We ran PBE on NbTaP2 in P-6m2 and found that its lattice parameter a is 3.325 angstrom, its lattice parameter c is 6.677 angstrom, its density is 8.721 g/cm3, its nearest-neighbor distance averaged over all atoms is 2.544 angstrom, its shortest Ta–neighbor distance in the first coordination shell is 2.544 angstrom and its first-shell Ta bond distance (max.) is 2.544 angstrom.